First-principles data

Within rSCAN, B6N5P (space group R32) is found to have a reciprocal of the direction-averaged inverse hole effective mass of 0.482 m0.
NbTiCN (space group #156) was studied in DFT (PBEsol), where its heat of formation equals -0.92 eV per atom.
YGa₂Al₃N₆ (space group #156) was studied in HSE06@PBE, where its theoretical band-gap energy equals 3.22 eV.
Si2GeSn (space group P-4m2) (+1% biaxial strain in the (001) plane) was studied in DFT (PBEsol), where its frequency of the lowest Γ-point optical mode (negative values denote imaginary frequencies) equals 70.94 1/cm.
Within PET-OMat-S (machine-learned potential), InGaAsSb (space group #25) (+1.6% biaxial (100) strain at constant perpendicular cell length) is found to have a strain energy per atom of 5.049 meV atom⁻¹ and a ⟨σ∥⟩ (tension positive) of 1.635 GPa.
Within r²SCAN+rVV10, NbWSe2Te2 (space group P3m1) (remark: doubtful: it includes the strain energy of another functional's geometry) is found to have a heat of formation of -0.50 eV per atom.
Within LAK, CdScAlTe₄ (space group #82) (remark: doubtful: it includes the strain energy of another functional's geometry) is found to have a heat of formation of -0.72 eV per atom.
Pd₆GeSi₂ (space group #174) (+1% uniaxial deformation along [0001]) was studied in SCAN (remark: doubtful: the k-mesh, or the interpolation on it, may be too coarse), where its density of electronic states g(E) within roughly 0.2 eV on either side of the Fermi level equals 0.198 states/eV per atom.
MnCoNi2 (space group Pmmm) (-1.6% biaxial strain in the (001) plane) was studied in DFT-LDA (remark: not the ground state), where its theoretical band-gap energy equals 0.00 eV.
Within DFT (PBE), PdSi (space group #198) is found to have a bulk modulus B0 of 148 GPa.
CdHgS2 (space group Pmn21) was studied in Stillinger-Weber (force field), where its frequency of the lowest Γ-point optical mode (negative values denote imaginary frequencies) equals 64.69 1/cm.
Within MEAM (force field), MnFeCoNi (space group Pmm2) (-1.6% biaxial strain in the (001) plane) is found to have a cell volume per atom of 11.3 Å3/atom.